DFT results

compound & case & method & remark & Ru–O bond length [angstrom] & Ru-Ru bond length (min) [angstrom] & upper end of the Ru–Ru bond-length range [angstrom] & interatomic distance of the Ru-Br bond (substrate to adsorbate) [angstrom] \\
\hline
Ru(0001) with one hcp-bound O atom per four top-layer Ru atoms (2×2 periodicity) & surface Ru atom (bonded to O and 9 Ru, and to Br of the adsorbate; 1.2 Å below the adsorbate-free surface's top heavy atom; one of 3 alike) beside intact adsorbed HfBr4, surface coverage 0.99 nm⁻² & r2SCAN+rVV10 & partly dissociated, with a bond stretched by over 18%; a bond of the surface opens & 2.00 & 2.58 & 2.82 & 2.84 \\